Computed values

1. MoOBr2* on Mo3Si(110) (Si-terminated) with 11.8 O per nm² pre-adsorbed, surface cell area 1.35 nm²: optB88-vdW//rev-vdW-DF2 (remark: the same calculation in rev-vdW-DF2 missed its lab check on clean surfaces; the surface itself rearranges; the layer rearranges into a higher form than its reference, and a lower one may exist; the layer has a lower arrangement that the search missed) adsorption energy (negative values indicate binding) -2.56 eV, E_ads − E_ads(clean surface), positive if weaker 1.53 eV
2. the reaction CH3CH2I* → C2H5* + I* on Ru(0001) precovered with 1.3 dmpd per nm², 1.59 nm² cell, dmpd: 2,4-dimethylpentadienyl: harmonic transition-state theory on RPBE//rev-vdW-DF2 (remark: further bonds break past the saddle) log10 of the forward rate constant in s⁻¹ at 200 °C 11.3, log10 of the forward rate constant in s⁻¹ at 300 °C 11.6, log10 of the forward rate constant in s⁻¹ at 400 °C 11.8, base-10 logarithm of the per-site reverse rate constant in s⁻¹ at 300 °C and unit coverages 0.9
3. amorphous In-Ga-O with In:Ga = 1:1, Ga atom (bonded to 4 O; 3.48 Å from the defect) at interstitial H (charge -1; as H on metal; nearest metals In at 1.8 Å, In at 2.0 Å, Ga at 3.1 Å, Ga at 3.5 Å and Ga at 3.7 Å): LAK on r²SCAN geometries (remark: such values missed their lab check; a learned potential made the glass; usually not the lowest form at this charge) ⁷¹Ga QCC (C_Q) 22.2 MHz
4. elementary step RhH(PF3)4* → RhH(PF3)3* + PF3* over Rh(111) in the presence of 5.7 preadsorbed CO species per nm², surface cell area 1.57 nm²: optB88-vdW//rev-vdW-DF2 (remark: the same calculation in rev-vdW-DF2 missed its lab check on clean surfaces' barriers; any barrier to entering the layer is left out) transition-state energy relative to the gas-phase reactant -1.30 eV
5. wurtzite GaN (P63mc), Ca on Ga's site next to Ca on Ga's site, charge -1, spin 1/2, about Cs symmetry, nucleus: Ca with 5 N at 2.20 to 2.93 Å, part of the defect, 2.29 Å from the atom with the most spin: PBEsol on HSE06 geometries (remark: the isotropic part lacks core polarization) ⁴³Ca Fermi contact coupling 4.25 MHz, anisotropic ⁴³Ca hyperfine constant b (A∥ = a + 2b) -1.09 MHz
6. gaseous TeH(NiPr2), name: (diisopropylamido)hydridotellurium: PBE0-D3(BJ)//ωB97X-D3(BJ) (remark: not checked against measurements) first vertical ionization energy 7.87 eV, AEA (anion consists of loosely bound fragments) 0.84 eV, vertical electron detachment energy of the weakly bound anionic fragment complex 2.28 eV
7. monoclinic gallium oxide, complex of substitutional Be on the Ga site and Li at an interstitial site, charge +1, spin 1/2, on the Ga site with 4 O at a mean 1.84 Å, about Cs symmetry, nucleus: O with 4 Ga at 1.89 to 2.11 Å, 2.63 Å from the atom with the most spin, mean of 2 alike: HSE06 site-projected net spin of p character (PAW sphere) 0.039 electrons
8. reaction Mo((CH3)3CN)2(N(CH3)2)2* → Mo((CH3)3CN)(N(CH3)2)2* + (CH3)3CN* on Si-terminated tetragonal MoSi2(112) precovered with 4.8 Cl per nm², surface cell area 1.65 nm²: harmonic transition-state theory on RPBE//rev-vdW-DF2 (remark: the surface itself rearranges; the layer rearranges into a higher form than its reference, and a lower one may exist; only an estimate, as no saddle converged; may be too fast, as any rise to the separated fragments isn't counted; the reactant is unbound in this method, so this means little) log10 of the forward rate constant in s⁻¹ at 200 °C -24.5, log10 of the forward rate constant in s⁻¹ at 300 °C -18.2, log10 of the forward rate constant in s⁻¹ at 400 °C -13.8
9. monoclinic hafnium oxide (P2_1/c), complex of substitutional F on the O site and substitutional S on the O site, minimum-energy configuration at every charge state: r²SCAN (remark: not checked against measurements) defect relaxation volume in charge state +1 at EF = E_VBM 2.9 Å^3, relaxation volume for q = +1, EF at the CBM 3.8 Å^3, biaxial strain coefficient of the formation energy ((001) plane, tensile strain positive) in charge state +1, Fermi energy at the valence-band maximum -260 meV/%, strain coefficient of the formation energy for uniaxial stress along [100], tension positive, charge state q = +1, EF = VBM 11 meV/%
10. (001)-oriented monoclinic HfO2 on amorphous SiO2, Si atom (bonded to 3 O at 1.70 to 1.91 Å; 0.0 Å from the defect's centre; 1.4 Å into the amorphous SiO2 from the interface) at a regular Si atom (as a self-trapping site) (charge -2; 1.4 Å into the amorphous SiO2 from the interface) in a stack: r²SCAN ΔSCF on HSE06 geometries (remark: atoms' shifts narrowly missed their lab check; one small model of the interface; atoms move off their sites; the frozen core made Si's shifts 12% too large in test molecules) Si 2p core-level shift relative to the same atom in the defect-free structure -2.00 eV
11. cubic zirconium nitride (Fm-3m), S at an interstitial site, most stable site, S replaces N and kicks it off its lattice site, S bonded to 6 Zr, displaced N off-lattice, S from H2S releasing H2: PBEsol on rescaled r²SCAN geometries (remark: not checked against measurements; the lowest interstitial has a host atom off its site, which may take a high barrier to reach; in the undisturbed crystal it would dissolve less, bind to vacancies much more strongly and perhaps move faster; the small cell strains the interstitial, raising its energy) energy of solution ΔE_sol (ZPE not included) 5.57 eV, heat of solution with the ZPE correction calculated in r2SCAN 5.51 eV
12. a-SiO2 (free OH areal density 1.4 nm⁻²), one impact of a neutral 50 eV Ar atom, incident at 55° from the normal, on a line that passes 1.36 Å from O 3.6 Å below the top and 1.60 Å from O 4.2 Å below the top, slab at 0 K, depths below the host's highest atom, negative above it: r²SCAN molecular dynamics (remark: the total energy wasn't well conserved; one trajectory, not a mean; a learned potential made the glass) potential energy gain after 0.8 fs -0.02 eV, potential energy gain after 5 fs 0.04 eV, potential energy gain after 9.2 fs 0.21 eV, potential energy gain after 13.4 fs 0.41 eV, potential energy gain after 17.6 fs 0.42 eV, potential energy gain after 21.8 fs 0.34 eV